* orthorhombic SnCu2Tl2S4 (space group No. 72): HSE06 theoretical minimum direct band gap 1.54 eV
* tetragonal Ga2Mg2SrN4 (space group No. 83): HSE06 E_form -0.69 eV per atom
* orthorhombic Zn2BaO3 (space group No. 36): r2SCAN density 5.87 g cm⁻³, energy above the convex hull of competing phases 8 meV per atom, cohesive energy Ec 4.30 eV per atom
* ScRh3 (space group Pm-3m): r2SCAN+rVV10 net spin moment 0.00 μ_B/atom
* monoclinic Sc2GeTe4 (space group No. 12): HSE06 net spin moment 0.00 μ_B/atom
* monoclinic Ti2Fe4O9 (space group No. 9): r2SCAN+U maximum local magnetic moment 3.91 μ_B, net magnetization 0.00 T, E(lowest non-FM order) − E(FM) -71 meV per magnetic atom
* CaHfN2 (space group R-3m): HSE06 average volume per atom 13.0 Å³/atom
* orthorhombic In4CoLa (space group No. 63): r2SCAN average volume per atom 23.1 Å³/atom